With r2SCAN+rVV10, we obtain for Ti₂F₁₃ [P1̄] a net magnetic moment μ of 0.07 μB/atom.
Calculations on Ta5VW6 [Immm] with DFT (r2SCAN) yield an imaginary part of the interband dielectric function at 0.5 eV of 28, an imaginary part of the interband dielectric function at 0.75 eV of 21, an imaginary part of the interband dielectric function at 1 eV of 21, an imaginary part of the interband dielectric function at 1.25 eV of 22, an imaginary part of the interband dielectric function at 1.5 eV of 22 and an imaginary part of the interband dielectric function at 2 eV of 17.
Calculations on RbHgSbCl₆ [P312] with r2SCAN+rVV10 yield an electron density-of-states effective mass of 1.0 m₀, a NC (300 K) of 2.7e+19 cm^-3, an energy difference between the first and second conduction bands of 1.14 eV, a hole effective mass of 11 m₀, an effective hole mass for density of states calculations of 15 m₀ and a Nv at room temperature of 1.5e+21 cm^-3.
With r2SCAN+rVV10, we obtain for C12H28N12O2 [P-1] an electron density-of-states effective mass of 12 m₀, a NC (300 K) of 1e+21 cm^-3, an energy difference between the first and second conduction bands of 2.51 eV, an effective hole mass for density of states calculations of 26 m₀, a Nv at room temperature of 3.3e+21 cm^-3 and an energy spacing of the two uppermost valence bands of 0.37 eV.
Calculations on KLiZrSe₃ [P2₁/m] with r2SCAN+rVV10 yield an electron density-of-states effective mass of 2.2 m₀, a NC (300 K) of 8.3e+19 cm^-3, an energy difference between the first and second conduction bands of 0.24 eV, a hole effective mass of 0.84 m₀, an effective hole mass for density of states calculations of 3.4 m₀ and a Nv at room temperature of 1.5e+20 cm^-3.
With DFT (r2SCAN), we obtain for CsKCN₂ [Cm] a 2p orbital population per N atom (occupied states) of 4.1 and a VBM-referenced center of mass of the occupied N 2p partial DOS of -2.45 eV.
Calculations on Co₅Ga [C2/m] with DFT (r2SCAN) yield a d ln M/d ln V of 0.60 and a bulk modulus under hydrostatic loading of 185 GPa.
With DFT (r2SCAN), we obtain for LaMn₂P₂ [I4/mmm] a mean atomic volume of 18.5 Å³ per atom.
With DFT (r2SCAN), we obtain for Ca₄ScNb₃N₈ [R3̄m] a mean atomic volume of 12.2 Å³ per atom.
With DFT (r2SCAN), we obtain for K₂MgPuS₄ [P2/m] a mean atomic volume of 24.7 Å³ per atom.
With r2SCAN+rVV10, we obtain for CsTmZnS3 [Cmcm] a mh* (∥ a) of 0.35 m₀, a hole mass parallel to the c-axis of 2.4 m₀ and a hole eff. mass (b direction) of 7.2 m₀.
Calculations on Ca₈Y [I4/mmm] with DFT (r2SCAN) yield a bare plasma frequency ωpl of 2.04 eV, a root-mean-square Fermi velocity of 2.39 ×10⁵ m/s, a ρλ of 30.6 ×10⁻¹⁶ Ω m², a minimum plasma frequency of 1.97 eV, an ωp,max of 2.18 eV and a ρλ product along the best axis of 27.6 ×10⁻¹⁶ Ω m².
Calculations on C₁₁H₁₃NO₄ [P1̄] with r2SCAN+rVV10 yield an electric field gradient Vzz at N of -5.62 ×10²¹ V/m², an EFG asymmetry parameter η at the N site of 0.80, a modulus of the nitrogen nuclear quadrupole coupling e²Qq/h of 2.78 MHz and a highest zero-field quadrupole resonance frequency of the N nuclei of 2.64 MHz.
With DFT (r2SCAN), we obtain for Zr₅Ni [Cm] an imaginary part of the interband dielectric function at 3 eV of 17 and an imaginary part of the interband dielectric function at 5 eV of 8.3.
Calculations on Sc3Sn7 [Cmmm] with DFT (r2SCAN) yield an imaginary part of the interband dielectric function at 0.5 eV of 123, an imaginary part of the interband dielectric function at 0.75 eV of 71, an imaginary part of the interband dielectric function at 1 eV of 58, an imaginary part of the interband dielectric function at 1.25 eV of 44, an imaginary part of the interband dielectric function at 1.5 eV of 38 and an imaginary part of the interband dielectric function at 2 eV of 26.
With DFT (r2SCAN), we obtain for HgRhF₆ [R3̄] a net magnetic moment μ of 0.00 μB/atom.
With r2SCAN+rVV10, we obtain for CHF₂KO₄S₂ [P2₁/c] a mean net atomic charge of K from Bader analysis of 0.91 e, a mean net atomic charge of H from Bader analysis of 0.18 e, a mean net atomic charge of C from Bader analysis of -0.53 e, a mean net atomic charge of S from Bader analysis of 3.21 e, a mean net atomic charge of O from Bader analysis of -1.38 e and a mean net atomic charge of F from Bader analysis of -0.72 e.
With DFT (r2SCAN), we obtain for CrSbS₂ [R3̄m] an imaginary part of the interband dielectric function at 3 eV of 11 and an imaginary part of the interband dielectric function at 5 eV of 7.2.
Calculations on Ba₆PtAu₂ [P2₁/c] with DFT (r2SCAN) yield a density of states at the Fermi level with spin-orbit coupling of 0.76 per eV per atom.
With hybrid DFT (HSE06), we obtain for MnMoO4 [Cmcm] a calculated direct band gap of 3.82 eV.
Calculations on Rb5Cd2Tl11 [Amm2] with DFT (r2SCAN) yield a resistivity–mean free path product along the worst axis of 541 ×10⁻¹⁶ Ω m².
Calculations on Rb₂NpPuSe₄ [P2/m] with r2SCAN+rVV10 shifted to the HSE06 gap yield a long-wavelength refractive index of 2.36, an ε∞ of 5.59, a n(589 nm) of 2.75, a Δn(λ → ∞) of 0.331, a birefringence at a wavelength of 589 nm of 0.949 and an absorption threshold for vertical transitions at α = 1 μm⁻¹ of 1.81 eV.
Calculations on Sr2Rh4SnBi3 [P-4m2] with DFT (r2SCAN) yield a resistivity–mean free path product along the worst axis of 38.5 ×10⁻¹⁶ Ω m² and a current spin polarization of 12 %.
Calculations on ZrPd₇As₂ [I4/mmm] with DFT (r2SCAN) yield a Zr 4d partial density of states at the Fermi level per eV per Zr atom of 0.32, a Pd 4d partial density of states at the Fermi level per eV per Pd atom of 0.31, an As 4s partial density of states at the Fermi level per eV per As atom of 0.055 and an As 4p partial density of states at the Fermi level per eV per As atom of 0.64.
With DFT (r2SCAN), we obtain for Zr₂O [Pnnm] an elastic stiffness C11 of 299 GPa, an elastic stiffness C12 of 105 GPa, an elastic stiffness C13 of 86.6 GPa, an elastic stiffness C22 of 292 GPa, an elastic stiffness C23 of 101 GPa and an elastic stiffness C33 of 308 GPa.
With r2SCAN+rVV10, we obtain for FrPbBiCl₆ [P312] a mean net atomic charge of Fr from Bader analysis of 0.91 e, a mean net atomic charge of Pb from Bader analysis of 1.34 e, a mean net atomic charge of Bi from Bader analysis of 1.77 e and a mean net atomic charge of Cl from Bader analysis of -0.67 e.
With DFT (r2SCAN), we obtain for the 119Sn Mössbauer effect in YSnGe [Cmcm] a Sn Mössbauer isomer shift with respect to CaSnO₃ or SnO₂ of 2.09 mm/s, a quadrupolar splitting for Sn of 1.48 mm/s, an electric field gradient Vzz at Sn of -17.7 ×10²¹ V/m² and an EFG asymmetry parameter η at the Sn site of 0.17.
With r2SCAN+rVV10, we obtain for Ca₂PI [R3̄m] a hole effective mass in the ab plane of 1.7 m₀ and a hole mass parallel to the c-axis of 2.7 m₀.
Calculations on SrLa₃Pd₈ [P3m1] with DFT (r2SCAN) yield a shortest Pd–Pd distance of 2.76 Å, a NN La–Pd separation of 3.20 Å and a NN Sr–Pd separation of 3.24 Å.
With r2SCAN+rVV10, we obtain for LiTlZnBr₄ [P2₁/m] an effective mass of electrons of 0.92 m₀.
With DFT (r2SCAN), we obtain for LaNb6Sn5 [R-3m] a 5d orbital population per La atom (occupied states) of 2.4, an occupied La 5d band center relative to the Fermi level of -2.11 eV, a 4f orbital population per La atom (occupied states) of 0.1, an occupied La 4f band center relative to the Fermi level of -1.60 eV, a 4d orbital population per Nb atom (occupied states) of 4.3 and an occupied Nb 4d band center relative to the Fermi level of -1.82 eV.
With DFT (r2SCAN), we obtain for Rh2PdAl3 [P4/mmm] an electronic density of states at the Fermi level N(EF) of 0.31 per eV per atom.